Computed values

Formula  Space group  Case  Method  Remark  Result
NiCoRuNb  Pmmm  neutral Vac_Co center, 32-atom cell, from the pure elements  PBEsol  -  defect formation energy 1.97 eV
Sr2Pd4Sn3As  P-4m2  Ag substituting for Pd (site 3 of 3), 1 in 16  PBEsol  -  DOS near EF (about ±0.4 eV) 0.481 states/eV per atom
RbPtO6I  P312  (11-20) surface, 5.2 Å film  PBEsol  -  electron affinity (EA) 4.84 eV
Pb5SnS6  C2/m  (010) surface, 18.7 Å film  LDA  doubtful: it includes the strain energy of another functional's geometry  E_surf 0.56 J m⁻²